First-principles data

amorphous indium gallium oxide with an atomic In:Ga ratio of 1:2, In atom (with a share of the trapped electrons; neighbours O at 2.11, 2.17, 2.19, 2.24 and 2.27 Å; nearest metal In at 2.75 Å; 6.0 Å from the defect) at an O vacancy holding one H (charge -1; as H on metal; the missing O was bonded to 4 Ga; nearest metals Ga at 1.7 Å, Ga at 2.0 Å, Ga at 2.2 Å, Ga at 2.2 Å and Ga at 3.3 Å)
functional: r2SCAN ΔSCF
remark: not checked against measurements; a learned potential made the glass; it may ionize in a larger cell; metals trap two of the electrons, and in HSE06 such forms are almost never as stable as charge +1; without the cell's charged background, about 0.2 eV higher per unit of positive charge
core-electron binding energy shift ΔCEBE of In 3d from the In mean in the defect-free film: -0.98 eV

P_Se in a penta-PdSe2 single layer without substrate
functional: DFT-HSE06
remark: such sites, shapes and spins missed their lab check
net spin polarization N_↑ − N_↓ in the +1 charge state: 0.0 μ_B
minimum P–Se distance for defect charge +1: 2.14 Å
Bader (QTAIM) charge of the P atom, q = +1: 0.40 e
net spin polarization N_↑ − N_↓ in the 0 charge state: 1 μ_B
minimum P–Se distance for defect charge 0: 2.23 Å
Bader (QTAIM) charge of the P atom, q = 0: 0.21 e